First-principles data

zinc-blende AlP [F-43m, cubic] (+1.6% biaxial strain parallel to (001)) was studied in DFT-PBE, where its harmonic mean of the directional hole effective masses equals 0.366 m₀, its strain energy equals 4.050 meV/atom and its mean in-plane stress σ<sub>∥</sub> (positive = tensile) equals 1.936 GPa.